DFT results

boron phosphide (BP) (No. 160) | r2SCAN, averaged at 300 K | average effective mass of holes: 0.418 m_e
Cs2Sn2O3 (No. 15) | r2SCAN+rVV10, averaged at 300 K | average effective mass of holes: 0.32 m_e